We ran GW (G0W0 from PBE) on the point defect Br_{Cl} (site 3 of 3) in Pb2PdCl6 (P21/c) (8.33% Br-doped) and found that its calculated widest gap in the density of states around EF is 2.984 eV and its calculated ε(lowest unoccupied) − ε(highest occupied) is 2.984 eV.

When Mn3Fe3Co (R3m) is calculated with PET-OMat-S (machine-learned potential) (remark: not the ground state), the bulk modulus B0 is 74 GPa.

We ran DFT-PBEsol on a TlTaF6(11-20) slab (R-3m) (slab thickness = 3.9 Å) and found that its average nearest-neighbor distance is 2.016 Å, its vertical distance between the film's topmost and bottommost nuclei is 2.643 Å and its minimum interatomic distance is 1.904 Å.

We ran DFT (r2SCAN) on a MnPtCu2(100) slab (I4/mmm) (slab thickness = 7.4 Å) and found that its electronic density of states near the Fermi level (within about 0.2 eV) is 0.345 states/eV per atom, its spin polarization near EF is -25.24 % and its largest local spin magnetic moment μ_spin is 4.359 μ_B.

We ran DFT-PBEsol on CaFe2SiP (I4mm) and found that its average volume per atom is 14.2 Å3/atom.

When Mo substituting for Si (site 3 of 3) in open-framework Si (Si24) (Cmcm) (1 in 36) is calculated with r2SCAN+rVV10, the total spin moment ms of the cell is 2 μ_B and the largest local spin magnetic moment μ_spin is 1.401 μ_B.

When Ti3MoCo2SiGe2 (Pm) is calculated with BEEF-vdW, the E_form is -0.57 eV per atom.

When the neutral point defect V_{W} in HfNb2WN4 (P-6m2) (simulation box of 32 atoms) is calculated with hybrid DFT (HSE06), the electronic density of states near the Fermi level (within about 0.4 eV) is 0.220 states/eV per atom.

When CrGe2 (Pnma) is calculated with PET-OMat-S (machine-learned potential) (remark: without LO-TO splitting), the highest optical phonon frequency at Γ is 325 1/cm.

When a Rh2NiAl(110) slab (Fm-3m) (slab thickness = 10.4 Å) is calculated with DFT (r2SCAN), the average nearest-neighbor distance is 2.527 Å, the vertical distance between the film's topmost and bottommost nuclei is 8.393 Å and the minimum interatomic distance is 2.484 Å.

We ran OFR2 on the neutral point defect V_{C} in Ti3AuC (Pm-3m) (40-atom simulation cell, with respect to the elemental phases) (remark: doubtful: it includes the strain energy of another functional's geometry) and found that its formation enthalpy is 2.81 eV.

We ran rVV10 on the neutral point defect Vac_{Mo} (site 2 of 2) in Mo2V2S7Se (P3m1) (36-atom simulation cell, with respect to the elemental phases) and found that its formation enthalpy is 5.61 eV.

We ran PBE0 on Cd4Zn4S5Te3 (P3m1) and found that its calculated widest gap in the density of states around EF is 1.275 eV and its calculated ε(lowest unoccupied) − ε(highest occupied) is 1.275 eV.

We ran PET-OMat-S (machine-learned potential) on NbWO4 (I41md) (remark: doubtful: it relaxed to a cell whose proportions differ from the given one's by over 8%) and found that its Voigt–Reuss–Hill shear modulus is 69.32 GPa, its Hill-averaged Young's modulus is 185.1 GPa, its c11 is 394.3 GPa, its c12 is 19.57 GPa, its c13 is 146.2 GPa and its c33 is 274.4 GPa.

We ran PBEsol+DMFT on CaMn4Al8 (Immm) (remark: not the ground state) and found that its largest long-lived d-shell local moment in the paramagnetic state is 1.215 μ_B and its maximum short-time (τ = 0) d-shell moment is 2.276 μ_B.

When the point defect Li_{Ge} (site 5 of 8) in Ge8S3Se4Te (Cm) (substitution level 1/24) is calculated with hybrid DFT (HSE06) (remark: doubtful: it relaxed to a cell whose proportions differ from the given one's by over 8%), the calculated widest gap in the density of states around EF is 0.384 eV and the calculated ε(lowest unoccupied) − ε(highest occupied) is 0.000 eV.